Within DFT (PBEsol), a C adatom on Rh(110) is found to have a shortest interatomic distance to Rh at the top of the lowest hopping barrier of 1.92 Å, a transition-state height above the clean surface's topmost atom, for the lowest-barrier hop of 0.57 Å, a Bader charge at the transition state of the lowest-barrier hop of -0.49 e and an absolute value of the Hirshfeld-projected spin moment on the adatom, easiest-hop TS of 0.00 μ_B.